{"formula": "MoSi", "sg": "P4/nmm, tetragonal", "case": "on the lattice of MoAl", "xc": "r2SCAN meta-GGA", "electronic density of states near the Fermi level (within about 0.2 eV) [states/eV per atom]": 0.304, "average vF [10⁵ m/s]": 4.029}
{"formula": "Mg3Cu4Al", "sg": "P4/mmm", "xc": "optB86b-vdW", "electronic density of states near the Fermi level (within about 0.2 eV) [states/eV per atom]": 0.273}